Calculated properties

Calculations on CuCoFe in P3m1, #156 with SevenNet-l3i5 (machine-learned potential) yield a volume of 11.1 Å³ per atom.
With PET-OMAD-S (machine-learned potential), we obtain for Ta₆ZrC₇ in R3̄m, #166 a volume of 11.2 Å³ per atom.
With MACE-MPA-0 (machine-learned potential), we obtain for SbGa₇PAs₇ in Cm, #8 a volume of 24.2 Å³ per atom.
Calculations on In₆P₄AsSb in Cm, #8 with GFN1-xTB (tight binding) yield a volume of 27.9 Å³ per atom.